Simulation summary

Compound  Case  Functional  Remark  Quadrupole coupling C_Q of ¹⁷O [MHz]
InGaZnO4 (amorphous, quench rate = 3 K/ps)  O atom (bonded to 1 In and 3 Ga; 3.57 Å from the defect) at an O vacancy holding two H (charge 0; as two H on metals; the missing O was bonded to 3 In and 1 Zn; nearest metals Zn at 1.9 Å, In at 2.2 Å, In at 2.2 Å, In at 2.3 Å and Ga at 3.1 Å)  HSE06 on r2SCAN geometries  such values missed their lab check; a learned potential made the glass  -3.07